DFT results

| Crystal | Symmetry | Functional | Energy relative to the R-3 ordering with 25% unlike pairs [meV/atom] |
|---|---|---|---|
| Mg1 O3 Sn1 | #161 | MACE-MPA-0 (machine-learned potential) | 10.79 |